First-principles data

HSE03 run on ordered Sn₀.₈Ge₀.₂Se₂ (space group #12), 2D sheet, number of layers: 2 finished: calculated E_g = 0.96 eV
rVV10 run on Ge₂SbS₃ (space group #11), 2D sheet, number of layers: 2 (remark: doubtful) finished: workfunction = 5.31 eV
GGA-PBEsol run on BaSnO3 (space group Imma), Na substituting for Ba, 1 in 6 finished: substitution energy E_sub = 4.99 eV
HSEsol run on La₂Cu₂O₅ (space group #55), Y-for-La substitution, 1 out of 8 finished: DOS within ~0.4 eV of E_F = 0.178 states/eV per atom